{"formula": "the gas-phase reaction SiI3OCH3 → SiHI3 + HCHO", "xc": "RPBE//PBE0-D3(BJ)", "remark": "not checked against measurements", "reaction enthalpy at 298 K [kJ/mol]": 146.4}
{"formula": "the gas-phase insertion NbCl5 + SiH2 → Nb(SiH2Cl)Cl4", "xc": "PBE0-D3(BJ)//ωB97X-D3(BJ)", "remark": "the same calculation in ωB97M-V missed its lab check on transition metals' reaction enthalpies", "reaction enthalpy at 298 K [kJ/mol]": -239.9}
{"formula": "homogeneous gas reaction TiBr4 + SiF2 → Ti(SiBrF2)Br3 (bond insertion)", "xc": "ωB97M-V//ωB97X-D3(BJ)", "remark": "this method missed its lab check on transition metals' reaction enthalpies", "reaction enthalpy at 298 K [kJ/mol]": -62.0, "Gibbs energy of reaction at 100 °C and 1 bar [kJ/mol]": -3.8, "Gibbs energy of reaction at 200 °C and 1 bar [kJ/mol]": 12.9, "Gibbs energy of reaction at 300 °C and 1 bar [kJ/mol]": 29.5, "Gibbs energy of reaction at 400 °C and 1 bar [kJ/mol]": 46.1}
{"formula": "vapor-phase oxidative addition (OA) step Rh(CH2CHCH2)(CO)2 + SiH2Cl2 → Rh(CH2CHCH2)(SiH2Cl)Cl(CO)2", "xc": "PW6B95-D3(BJ)//ωB97X-D3(BJ)", "remark": "the same calculation in ωB97M-V missed its lab check on transition metals' reaction enthalpies; a species has a lower, rearranged form", "reaction enthalpy at 298 K [kJ/mol]": 24.8}
{"formula": "gas-phase reaction Ba(OMe)2 → BaH(OMe) + HCHO", "xc": "ωB97M-V//PBE0-D3(BJ)", "remark": "not checked against measurements", "reaction enthalpy at 298 K [kJ/mol]": 248.9, "Gibbs energy of reaction at 298 K and 1 bar [kJ/mol]": 209, "Gibbs energy of reaction at 500 K and 1 bar [kJ/mol]": 180, "Gibbs energy of reaction at 700 K and 1 bar [kJ/mol]": 150}
{"formula": "gas-phase reaction BiI3 + NH3 → BiI2(NH2) + HI", "xc": "ωB97M-V//PBE0-D3(BJ)", "remark": "not checked against measurements", "reaction enthalpy at 298 K [kJ/mol]": 115.3, "Gibbs energy of reaction at 298 K and 1 bar [kJ/mol]": 110, "Gibbs energy of reaction at 500 K and 1 bar [kJ/mol]": 105, "Gibbs energy of reaction at 700 K and 1 bar [kJ/mol]": 99}
{"formula": "gas-phase reaction MoO2Br2 + SiCl(OSiH3)3 → MoO(OSi(OSiH3)3)Br2Cl", "case": "second reactant: a molecular model of a chloride; surface modeled: silica", "xc": "PBE0-D3(BJ)//ωB97X-D3(BJ)", "remark": "not checked against measurements; the new group bends back onto the metal, which a surface may not allow", "reaction enthalpy at 298 K [kJ/mol]": -44.7}
{"formula": "gas-phase reaction HfCp2Me2 + NH3 → HfCp2Me(NH2) + CH4", "xc": "r2SCAN-D4//PBE0-D3(BJ)", "remark": "not checked against measurements", "reaction enthalpy at 298 K [kJ/mol]": -111.2}
{"formula": "gas-phase reaction InH2(NEtMe) → InH2(NHMe) + C2H4", "xc": "ωB97M(2)//PBE0-D3(BJ)", "remark": "not checked against measurements", "reaction enthalpy at 298 K [kJ/mol]": 81.2}
{"formula": "gas-phase reaction WBr6 + H2 → WHBr5 + HBr", "xc": "PBE0-D3(BJ)", "remark": "not checked against measurements", "reaction enthalpy at 298 K [kJ/mol]": 53.4, "reaction entropy at 298 K and 1 bar [J/(mol K)]": 67}
{"formula": "gas-phase reaction CrCp2 + NH3 → CrCp(NH2) + CpH", "xc": "r2SCAN-D4//PBE0-D3(BJ)", "remark": "not checked against measurements; a ground state's spin is unsure", "reaction enthalpy at 298 K [kJ/mol]": 136.2}
{"formula": "gas-phase ligand exchange SiH3N(CH3)2 + Zn(C2H5)2 → SiH3CH2CH3 + Zn(N(CH3)2)(C2H5)", "xc": "PBE0-D3(BJ)//ωB97X-D3(BJ)", "remark": "not checked against measurements", "reaction enthalpy at 298 K [kJ/mol]": 9.1}
{"formula": "gas-phase reaction BH2(NEt2) → BH3 + EtN=CHMe", "xc": "ωB97M(2)//PBE0-D3(BJ)", "remark": "not checked against measurements", "reaction enthalpy at 298 K [kJ/mol]": 237.6}
{"formula": "gas-phase reaction SiH2(NMe2)2 + NH3 → SiH(NH2)(NMe2)2 + H2", "xc": "CCSD(T)//PBE0-D3(BJ)", "reaction enthalpy at 298 K [kJ/mol]": -58.7}
{"formula": "gas-phase reaction PH2(NHMe) → PH + MeNH2", "xc": "CCSD(T)//PBE0-D3(BJ)", "remark": "not checked against measurements", "reaction enthalpy at 298 K [kJ/mol]": 201.0}
{"formula": "gas-phase ligand exchange Al(N(CH3)2)3 + Al(CH3)3 → Al(N(CH3)2)2(CH3) + Al(N(CH3)2)(CH3)2", "xc": "r2SCAN-D4//ωB97X-D3(BJ)", "remark": "not checked against measurements", "reaction enthalpy at 298 K [kJ/mol]": -19.1}
{"formula": "gas-phase reaction Nb(OEt)5 + H2O → Nb(OH)(OEt)4 + EtOH", "xc": "ωB97M-V//PBE0-D3(BJ)", "remark": "not checked against measurements", "reaction enthalpy at 298 K [kJ/mol]": 9.9, "Gibbs energy of reaction at 298 K and 1 bar [kJ/mol]": 2, "Gibbs energy of reaction at 500 K and 1 bar [kJ/mol]": -6, "Gibbs energy of reaction at 700 K and 1 bar [kJ/mol]": -14}
{"formula": "gas-phase reaction Al(CH3CH(CH2)CH3)2Br → AlH(CH3CH(CH2)CH3)Br + CH3C(CH2)CH3", "xc": "optB88-vdW//PBE0-D3(BJ)", "remark": "the same calculation in ωB97M-V missed its lab check", "reaction enthalpy at 298 K [kJ/mol]": 98.5}
{"formula": "gas-phase reaction of CpNi(η³-C3H5) with AlH3 to give CpNiH and AlH2(CH2CHCH2)", "xc": "PW6B95-D3(BJ)//ωB97X-D3(BJ)", "remark": "not checked against measurements", "reaction enthalpy at 298 K [kJ/mol]": 67.4}
{"formula": "gas-phase reaction CH3C(CH2)NCCH2 → CH3CCH2 + CH2CN", "xc": "optB88-vdW//PBE0-D3(BJ)", "remark": "not checked against measurements", "reaction enthalpy at 298 K [kJ/mol]": 275.0}
{"formula": "gas-phase abstraction reaction of H atoms with MoOF4 to give MoOF3 and HF", "xc": "PBE0-D3(BJ)//ωB97X-D3(BJ)", "remark": "the same calculation in ωB97M-V missed its lab check on transition metals' reaction enthalpies", "reaction enthalpy at 298 K [kJ/mol]": -129.1}
{"formula": "gas-phase reaction Rh(EtCp)(chd) → Rh(cyclo[CH2CHCHCHCHCH]) + EtCpH", "case": "EtCpH: 1-ethylcyclopentadiene, chd: 1,3-cyclohexadiene", "xc": "ωB97M(2)//PBE0-D3(BJ)", "remark": "not checked against measurements; a ground state's spin is unsure", "reaction enthalpy at 298 K [kJ/mol]": 390.0}
{"formula": "gas-phase reaction ZrCl4 → ZrCl3 + Cl", "xc": "CCSD(T)//PBE0-D3(BJ)", "remark": "not checked against measurements", "reaction enthalpy at 298 K [kJ/mol]": 469.7}
{"formula": "gas-phase reaction Al(CH2CHCH2)(N(CH3)2)2 → Al(N(CH3)2)2 + CH2CHCH2", "xc": "RPBE//PBE0-D3(BJ)", "remark": "not checked against measurements", "reaction enthalpy at 298 K [kJ/mol]": 225.7}
{"formula": "gas-phase reaction Mg(OiPr)2 + H2O → Mg(OH)(OiPr) + iPrOH", "xc": "ωB97M(2)//PBE0-D3(BJ)", "remark": "not checked against measurements", "reaction enthalpy at 298 K [kJ/mol]": 1.2}
{"formula": "gas-phase reaction CH3CH(CH3)NH2 → CH3CHCH3 + NH2", "xc": "PBE0-D3(BJ)", "remark": "not checked against measurements", "reaction enthalpy at 298 K [kJ/mol]": 343.2, "reaction entropy at 298 K and 1 bar [J/(mol K)]": 182}
{"formula": "gas-phase reaction IrF4 → IrF3 + F", "xc": "r2SCAN-D4//PBE0-D3(BJ)", "remark": "not checked against measurements", "reaction enthalpy at 298 K [kJ/mol]": 422.4}
{"formula": "gas-phase reaction SnMe4 + H2O → SnMe3(OH) + CH4", "xc": "PBE0-D3(BJ)", "remark": "not checked against measurements", "reaction enthalpy at 298 K [kJ/mol]": -47.4, "reaction entropy at 298 K and 1 bar [J/(mol K)]": 14}
{"formula": "gas-phase reaction Zn(nPr)Cl → ZnHCl + propene", "xc": "ωB97M(2)//PBE0-D3(BJ)", "remark": "not checked against measurements", "reaction enthalpy at 298 K [kJ/mol]": 101.7}
{"formula": "the gas-phase reaction Al(CH3CH(CH3)O)(CH3)2 → Al(CH3CH(CH3)O)(CH3) + CH3", "xc": "CCSD(T)//PBE0-D3(BJ)", "remark": "not checked against measurements", "reaction enthalpy at 298 K [kJ/mol]": 344.6}
{"formula": "gas-phase reaction cyclo[C(CH2CH3)(SiCl3)CHCHCHCH] → cyclo[C(CHCH3)CHCHCHCH] + SiHCl3", "xc": "rev-vdW-DF2//PBE0-D3(BJ)", "remark": "not checked against measurements", "reaction enthalpy at 298 K [kJ/mol]": 102.3}
{"formula": "the gas-phase reaction SiMe3(NHEt) → SiHMe3 + HN=CHMe", "xc": "r2SCAN-D4//PBE0-D3(BJ)", "remark": "not checked against measurements", "reaction enthalpy at 298 K [kJ/mol]": 145.2}